Calculated properties

[r2SCAN+rVV10//rev-vdW-DF2] scission of surface-bound Ti(CH3)(NH)Cl3 into surface-bound Ti(CH3)Cl3 and NH on the N/Ti termination of TiN(100) (remark: the same calculation in rev-vdW-DF2 missed its lab check; the barrier may be too low, as DFT didn't follow the whole path): forward activation barrier from the adsorbed reactant = 2.09 eV
[r2SCAN+rVV10//rev-vdW-DF2] the reaction CH2CHCH2* → CH2CCH2* + H* on Mo(321) (remark: the same calculation in rev-vdW-DF2 missed its lab check): forward activation barrier from the adsorbed reactant = 0.92 eV
[RPBE//rev-vdW-DF2] CHNH2* → CHNH* + H* step on ruthenium/silicon-terminated CsCl-type RuSi(110): forward activation barrier from the adsorbed reactant = 1.20 eV
[optB88-vdW//rev-vdW-DF2] reaction Ni(CH2CHCH2)(Cp)* → Ni(CH2CHCH)(Cp)* + H* on Ni/Si-terminated NiSi(111) (remark: the same calculation in rev-vdW-DF2 missed its lab check): forward activation barrier from the adsorbed reactant = 1.41 eV, transition-state energy relative to the gas-phase reactant = -0.63 eV
[RPBE//rev-vdW-DF2] the reaction Ta(NH2)(HI)I3* → Ta(NH2)I3* + HI* on N-terminated ε-TaN(10-11) (remark: further bonds break past the saddle; the top lies below the separated reactants or products): forward activation barrier from the adsorbed reactant = -0.06 eV
[RPBE//rev-vdW-DF2] the reaction CCHCHCHCCCH2CO* → CH2CCCHCHCHC* + CO* on Rh(211): forward activation barrier from the adsorbed reactant = 0.12 eV
[RPBE//rev-vdW-DF2] dissociation of adsorbed CH2NH2 into adsorbed CHNH2 and H on Mo/N-terminated β-Mo2N(001) (remark: the program warned about an electronic state): forward activation barrier from the adsorbed reactant = 0.92 eV
[r2SCAN+rVV10//rev-vdW-DF2] the reaction NH2* → NH* + H* on Al/Rh-terminated RhAl(110) (remark: the same calculation in rev-vdW-DF2 missed its lab check): forward activation barrier from the adsorbed reactant = 0.99 eV